DFT results

transition-state theory on r²SCAN+rVV10 run on bare Mo(110) surface, reaction CH3O3S* → CH3* + O3S* at a full inhibitor layer of methanesulfonic acid (bound by MeSO3H → CH3SO3* + ½ H2; 5.9 per nm²), 1.54 nm² cell (remark: this method missed its lab check on layers' densities and losses; from a constrained structure, not a true saddle; its electronic state is in doubt; other bonds change too; the path was followed in a higher electronic state; the saddle may be that of another motion; with estimated vibrations) finished: log10 A_fwd (pre-exponential in s⁻¹, T = 250 °C) = 13.5, log10 of the forward rate coefficient in s⁻¹ at 250 °C = -0.6
transition-state theory on r²SCAN+rVV10 run on bare Cu(111) surface, reaction C8H18O3P* → C8H17* + HO3P* at a full inhibitor layer of octylphosphonic acid (bound by OctPO3H2 → PC8H18O3* + ½ H2; 5.4 per nm²), 1.48 nm² cell (remark: this method missed its lab check on layers' densities and losses; a higher saddle may lie on the way; a surface atom is also pulled from its site; an unconfirmed saddle; other bonds change too; with estimated vibrations) finished: log10 A_fwd (pre-exponential in s⁻¹, T = 250 °C) = 13.4, log10 of the forward rate coefficient in s⁻¹ at 250 °C = -12.8